[r2SCAN shifted to the HSE06 gap] Sr3ZnO4 (Cmmm): real part of the refractive index for E ∥ a at 589 nm = 1.96, refractive index n along [010] at λ = 589 nm = 1.96, c-axis refractive index at 589 nm = 1.99
[r2SCAN+rVV10 shifted to the HSE06 gap] C₁₈H₁₈ClFeN (P-1): n (λ = 589 nm, E at 36° to a) = 1.70, n(589 nm) at 36° from c = 1.91, refractive index at 589 nm in a direction 14° from the b axis = 2.00
[r2SCAN+rVV10 shifted to the HSE06 gap] K₂LiAgSe₂ (Ibam): real part of the refractive index for E ∥ a at 589 nm = 2.33, refractive index n along [010] at λ = 589 nm = 2.30, c-axis refractive index at 589 nm = 2.33
[r2SCAN+U shifted to the HSE06 gap] Ag₂FeScO₄ (P-3m1): n_o(589 nm) = 2.55, c-axis refractive index at 589 nm = 2.39
[r2SCAN shifted to the HSE06 gap] Na2BiSbO4 (C2): refractive index n along [010] at λ = 589 nm = 2.13, n(589 nm) at 20° from c = 2.29, n (λ = 589 nm, E at 59° to a) = 2.40
[r2SCAN+U shifted to the HSE06 gap] MgNi₂O₄ (I4₁/amd): n_o(589 nm) = 2.83, c-axis refractive index at 589 nm = 2.78
[r2SCAN+rVV10 shifted to the HSE06 gap] C6H14N4 (C2/c): n (λ = 589 nm, E at 17° to a) = 1.59, refractive index n along [010] at λ = 589 nm = 1.63, n(589 nm) at 18° from c = 1.97
[r2SCAN+rVV10 shifted to the HSE06 gap] ordered Mg₀.₂₅Cd₀.₂₅Zn₀.₅Te (I-42m): n_o(589 nm) = 2.87, c-axis refractive index at 589 nm = 2.86
[r2SCAN shifted to the HSE06 gap] Sm₂UN₄ (Pbam): real part of the refractive index for E ∥ a at 589 nm = 2.96, refractive index n along [010] at λ = 589 nm = 2.98, c-axis refractive index at 589 nm = 2.92
[r2SCAN shifted to the HSE06 gap] Ba₃Bi(BO₃)₃ (R-3): n_o(589 nm) = 1.89, c-axis refractive index at 589 nm = 1.93
[r2SCAN shifted to the HSE06 gap] PtSO₄ (P4₂/m): n_o(589 nm) = 1.87, c-axis refractive index at 589 nm = 1.99
[r2SCAN+rVV10 shifted to the HSE06 gap] CsPbNbS₄ (P2₁/m): index of refraction at 589 nm almost perpendicular to the ab-plane = 2.47, refractive index n along [010] at λ = 589 nm = 2.53, n (λ = 589 nm, E at 4° to a) = 2.69
[r2SCAN+rVV10 shifted to the HSE06 gap] CaAgSeI (R-3m): n_o(589 nm) = 2.42, c-axis refractive index at 589 nm = 2.46
[r2SCAN+rVV10 shifted to the HSE06 gap] C₂₆H₃₄Ag₂N₁₀O₆ (P-1): n(589 nm) at 21° from c = 1.57, refractive index at 589 nm in a direction 9° from the b axis = 1.88, refractive index at 589 nm nearly parallel to a* = 1.93
[r2SCAN+rVV10 shifted to the HSE06 gap] C₁₈H₁₄N₂O (C2/c): n(589 nm) at 20° from c = 1.62, refractive index n along [010] at λ = 589 nm = 2.10, n (λ = 589 nm, E at 26° to a) = 2.93
[r2SCAN shifted to the HSE06 gap] K3InW2O9 (P-3m1): n_o(589 nm) = 2.22, c-axis refractive index at 589 nm = 2.18
[r2SCAN+rVV10 shifted to the HSE06 gap] KBiMgS₃ (P2₁/m): n(589 nm) at 19° from c = 2.32, n (λ = 589 nm, E at 31° to a) = 2.61, refractive index n along [010] at λ = 589 nm = 2.70
[r2SCAN+rVV10 shifted to the HSE06 gap] ZnAl2Cl8 (C2/m): refractive index n along [010] at λ = 589 nm = 1.70, n (λ = 589 nm, E at 40° to a) = 1.73, n(589 nm) at 38° from c = 1.74
[r2SCAN+rVV10 shifted to the HSE06 gap] WMo₂Te₂Se₄ (P3m1): n_o(589 nm) = 4.64, c-axis refractive index at 589 nm = 3.56
[r2SCAN shifted to the HSE06 gap] Rb₂Ca(SeO₃)₂ (R-3m): n_o(589 nm) = 1.80, c-axis refractive index at 589 nm = 1.65
[r2SCAN shifted to the HSE06 gap+SOC] BaBi2SnS6 (R3): n_o(589 nm) = 3.65, c-axis refractive index at 589 nm = 3.91
[r2SCAN+U+rVV10 shifted to the HSE06 gap] GaTiSnCl₆ (C2): n(589 nm) at 17° from c = 2.07, refractive index n along [010] at λ = 589 nm = 2.09, n (λ = 589 nm, E at 15° to a) = 2.29
[r2SCAN+rVV10 shifted to the HSE06 gap] C₂₄H₂₈Nd₂O₂₆ (P-1): refractive index at 589 nm in a direction 18° from the b axis = 1.55, n (λ = 589 nm, E at 34° to a) = 1.92, index of refraction at 589 nm almost perpendicular to the ab-plane = 2.01
[r2SCAN+U shifted to the HSE06 gap] Co₃O₂F₄ (P-1): n (λ = 589 nm, E at 43° to a) = 1.77, refractive index at 589 nm in a direction 43° from the b axis = 2.32, n(589 nm) at 44° from c = 2.90
[r2SCAN shifted to the HSE06 gap] La₂MoSiO₈ (P2₁/c): refractive index n along [010] at λ = 589 nm = 2.03, real part of the refractive index for E ∥ a at 589 nm = 2.06, c-axis refractive index at 589 nm = 2.07
[r2SCAN+U shifted to the HSE06 gap] TbCoO₃ (Pnma): real part of the refractive index for E ∥ a at 589 nm = 2.52, refractive index n along [010] at λ = 589 nm = 2.46, c-axis refractive index at 589 nm = 2.47
[r2SCAN shifted to the HSE06 gap] Ca₃Mg₂Cu₂As₄ (P-3m1): n_o(589 nm) = 3.79, c-axis refractive index at 589 nm = 3.48
[r2SCAN+rVV10 shifted to the HSE06 gap] C₂H₁₀K₄N₂OPbSe₄ (P-1): n(589 nm) at 46° from c = 2.19, refractive index at 589 nm in a direction 31° from the b axis = 2.26, n (λ = 589 nm, E at 44° to a) = 2.56
[r2SCAN+rVV10 shifted to the HSE06 gap] Sc(NO₃)₃·5H₂O (P-1): refractive index at 589 nm in a direction 33° from the b axis = 1.52, n (λ = 589 nm, E at 49° to a) = 1.59, n(589 nm) at 49° from c = 1.70
[r2SCAN shifted to the HSE06 gap] BiTiRuO6 (P312): n_o(589 nm) = 3.41, c-axis refractive index at 589 nm = 3.57
[r2SCAN+rVV10 shifted to the HSE06 gap] Cs₂Cu₂NpSe₄ (C2/m): index of refraction at 589 nm almost perpendicular to the ab-plane = 2.50, refractive index n along [010] at λ = 589 nm = 3.00, n (λ = 589 nm, E at 3° to a) = 3.78
[r2SCAN shifted to the HSE06 gap] Na₂CaUS₄ (I-4m2): n_o(589 nm) = 2.26, c-axis refractive index at 589 nm = 2.24